Simulation summary

According to r2SCAN, the W knock-on in WS2 (2H structure, 6-fold S coordination, 150 atoms per simulation cell, 0 K, r2SCAN+rVV10 lattice, initial velocity ≈3° from [0001] and 48° from one of the atom's outgoing bond vectors, along a line missing the S 4.7 Å ahead by 0.2 Å, single 15.7 eV recoil event) (remark: not checked against measurements; run without spin, though a magnetic state lies lower) has a stored defect energy after relaxation of 8.28 eV. According to DD-RSH-CAM, a Pt interstitial (Pt_i) in tetragonal SnO (remark: a lower state may be missing; a further charge may be stable; a charge may not be stable; this method missed its lab check) has an upper limit of the stable charge-state range of 1 e and a lower end of the stable charge-state range of 0.00 e. At the ωB97X-D3(BJ) level, gaseous SbMe2(NiPr2) (name: (diisopropylamido)dimethylantimony) shows a Sb partial atomic charge (Hirshfeld) of 0.33 e, a Hirshfeld fragment charge per coordinated methyl group of -0.10 e and a Hirshfeld partial charge on the N(CH(CH₃)₂)₂ ligand of -0.14 e. According to PBEsol, calcium-doped ZnO, rocksalt phase, doping level 16.7% of cation sites (zero external stress, random alloy modelled by one Zn40Ca8O48 SQS) (remark: not checked against measurements) has a unit-cell parameter a of 4.352 Å.